Simulation summary

[HSE06 with spin–orbit coupling] NaSbP₂S₆ (space group P2₁), hole-type charge carriers: (S²σ/τ)_max at T = 300 K = 8.7 ×10¹⁰ W/(m K² s), (S²σ/τ)_max at T = 600 K = 15 ×10¹⁰ W/(m K² s), (S²σ/τ)_max at T = 900 K = 18 ×10¹⁰ W/(m K² s)
[r²SCAN] YAuGa₅ (space group P4/mmm), 197Au nuclear gamma resonance (NGR) spectrum: QS(Au) = 0.15 mm/s, Au-site V_zz = 1.38 ×10²¹ V/m², EFG asymmetry parameter η at the Au site = 0.00
[r²SCAN+rVV10] orthorhombic NbB(001)/orthorhombic BaAu₂P₄(001) (remark: this method failed a lab check: work of separation): separation work = 2.96 J m-2
[r²SCAN+rVV10 with HSE06 band edges] Fd-3m Ge(100) on R-3m KLaS2(10-14) (remark: this method missed its lab check): E_v(Ge) - E_v(KLaS₂) = 2.60 eV, E_c(Ge) - E_c(KLaS₂) = -0.17 eV
[r²SCAN] Li3TiV2O6 (space group P-1): minimum magnon velocity v_min = 1.9 km s⁻¹
[r²SCAN] Ca₃Hg (space group Pnma): Hg-site V_zz = 6.07 ×10²¹ V/m², EFG asymmetry parameter η at the Hg site = 0.26, magnitude of the Hg quadrupole coupling constant = 56.8 MHz, highest Hg NQR frequency = 28.7 MHz
[r²SCAN shifted to the HSE06 gap] Li3RhH4 (space group Cmcm): index of refraction n for 589 nm light = 1.74
[r²SCAN with spin–orbit coupling] 21H-SiC: intrinsic a-axis conductivity per unit relaxation time (σ_a/τ) at T = 900 K = 5.2e-05 ×10¹⁸ per Ω m s